DFT results

formula, symmetry, system, theory, remark, result
α-quartz silica, -, "point defect Cu_Si, charge +1, spin 2, about C2 symmetry, nucleus: O with 1 Si at 1.69 Å and 1 Cu at 1.98 Å, 1.98 Å from the atom with the most spin, mean of 2 alike", HSE06, "a lower, rearranged state exists", ¹⁷O Fermi contact term -17.1 MHz; ¹⁷O anisotropic HFCC A_aniso (A∥ = A_iso + 2A_aniso) -31.3 MHz; e²qQ/h for ¹⁷O -13.8 MHz; electric field gradient asymmetry parameter 0.47; ∫(ρ↑ − ρ↓) dV over the atom's Voronoi cell 0.913 electrons; integrated s spin density inside the atomic PAW sphere 0.015 electrons
anatase (titanium dioxide), -, "point defect Vac_Ti, charge 0, spin 1, about C1 symmetry, nucleus: O with 2 Ti at 1.80 to 1.82 Å, 3.25 Å from the atom with the most spin", DD-PBE0 on HSE06 geometries, the state is in doubt, ¹⁷O Fermi contact term -4.16 MHz; ¹⁷O anisotropic HFCC A_aniso (A∥ = A_iso + 2A_aniso) -1.44 MHz; e²qQ/h for ¹⁷O -0.71 MHz; ∫(ρ↑ − ρ↓) dV over the atom's Voronoi cell 0.015 electrons
α-Al2O3, R-3c, "F on O's site, charge 0, spin 1/2, about C2 symmetry, nucleus: O with 4 Al at 1.87 to 1.99 Å, 1.89 Å from the atom with the most spin, mean of 2 alike", DD-PBE0 on HSE06 geometries, this charge is never the stable one, ¹⁷O Fermi contact term -50.1 MHz; ¹⁷O anisotropic HFCC A_aniso (A∥ = A_iso + 2A_aniso) -2.56 MHz; e²qQ/h for ¹⁷O 2.76 MHz; ∫(ρ↑ − ρ↓) dV over the atom's Voronoi cell 0.023 electrons
monoclinic hafnium oxide, -, "point defect Ta_i, charge -2, spin 1/2, about C1 symmetry, nucleus: O with 4 Hf at 2.15 to 2.27 Å and 1 Ta at 2.22 Å, 2.22 Å from the atom with the most spin", PBEsol on HSE06 geometries, this charge is never the stable one, ¹⁷O Fermi contact term -3.33 MHz; ¹⁷O anisotropic HFCC A_aniso (A∥ = A_iso + 2A_aniso) -1.87 MHz; ∫(ρ↑ − ρ↓) dV over the atom's Voronoi cell 0.031 electrons